Calculated properties

Compound	Symmetry	Theory	Result
Ba$_4$Ag$_3$Te	Pm, monoclinic	r2SCAN	occupation n_5p per Te atom 5.4; mean energy of the filled tellurium 5p states measured from the Fermi level -3.35 eV
K2FeMo2O8·2H2O	P-1	r²SCAN+U	occupation n_2p per O atom 4.9; band center ε_2p − E$_{VBM}$ of occupied O states -4.06 eV; occupation n_1s per H atom 0.3; band center ε_1s − E$_{VBM}$ of occupied H states -8.55 eV
Ca$_3$PN	Pnma, orthorhombic	r2SCAN	occupation n_3p per P atom 4.9; band center ε_3p − E$_{VBM}$ of occupied P states -1.55 eV; occupation n_2p per N atom 4.9; band center ε_2p − E$_{VBM}$ of occupied N states -1.12 eV
BaAgP3O9	P212121	r2SCAN	occupation n_2p per O atom 5.0; band center ε_2p − E$_{VBM}$ of occupied O states -4.27 eV
K3Co(NO2)6	Fm-3	r²SCAN+U	occupation n_2p per O atom 4.5; band center ε_2p − E$_{VBM}$ of occupied O states -3.48 eV
RaSr$_3$Pd$_2$O$_4$F$_4$	P4mm, tetragonal	r2SCAN	occupation n_4d per Pd atom 8.6; mean energy of the filled palladium 4d states measured from the Fermi level -2.56 eV; occupation n_2p per O atom 5.1; mean energy of the filled oxygen 2p states measured from the Fermi level -2.91 eV; occupation n_2p per F atom 5.8; mean energy of the filled fluorine 2p states measured from the Fermi level -4.43 eV
PtV$_5$Te$_{12}$	Cm, monoclinic	r²SCAN+rVV10	occupation n_5d per Pt atom 8.9; mean energy of the filled platinum 5d states measured from the Fermi level -4.05 eV; occupation n_3d per V atom 3.9; mean energy of the filled vanadium 3d states measured from the Fermi level -1.60 eV; occupation n_5s per Te atom 1.9; mean energy of the filled tellurium 5s states measured from the Fermi level -11.12 eV
BaPdCu5P2	P4/mmm	r2SCAN	occupation n_5p per Ba atom 6.0; mean energy of the filled barium 5p states measured from the Fermi level -13.78 eV; occupation n_4d per Pd atom 9.6; mean energy of the filled palladium 4d states measured from the Fermi level -2.46 eV; occupation n_3d per Cu atom 9.8; mean energy of the filled copper 3d states measured from the Fermi level -3.02 eV
Nb$_2$InC	R$\bar{3}$m, rhombohedral	r2SCAN	occupation n_2p per C atom 3.1; mean energy of the filled carbon 2p states measured from the Fermi level -4.80 eV
RbZn$_4$AsP$_2$	P4/mmm, tetragonal	r2SCAN	occupation n_4p per Rb atom 6.0; band center ε_4p − E$_{VBM}$ of occupied Rb states -11.92 eV; occupation n_3d per Zn atom 10; band center ε_3d − E$_{VBM}$ of occupied Zn states -7.52 eV; occupation n_4s per As atom 1.8; band center ε_4s − E$_{VBM}$ of occupied As states -11.27 eV
BaAu$_2$InGe	P4/nmm, tetragonal	r2SCAN	occupation n_5p per In atom 2.3; mean energy of the filled indium 5p states measured from the Fermi level -2.84 eV; occupation n_4s per Ge atom 1.7; mean energy of the filled germanium 4s states measured from the Fermi level -8.40 eV; occupation n_4p per Ge atom 3.3; mean energy of the filled germanium 4p states measured from the Fermi level -2.91 eV
Sr2IrN	P4/mmm	r²SCAN+rVV10	occupation n_5d per Ir atom 7.8; mean energy of the filled iridium 5d states measured from the Fermi level -2.98 eV; occupation n_2p per N atom 4.3; mean energy of the filled nitrogen 2p states measured from the Fermi level -5.19 eV